Computed values

1. h-BN (P63/mmc), Be on B's site next to Be on B's site, at the measured lattice, charge -1, spin 1/2, about C2 symmetry, nucleus: B with 3 N at 1.41 to 1.47 Å, 3.86 Å from the atom with the most spin, mean of 2 alike: HSE06 boron-11 quadrupole coupling constant (QCC) 3.69 MHz, EFG asymmetry (Vxx − Vyy)/Vzz 0.22, net unpaired spin inside the atomic Voronoi polyhedron 0.003 electrons, site-projected net spin of s character (PAW sphere) 0.001 electrons, atomic p spin population ρp (PAW sphere) 0.002 electrons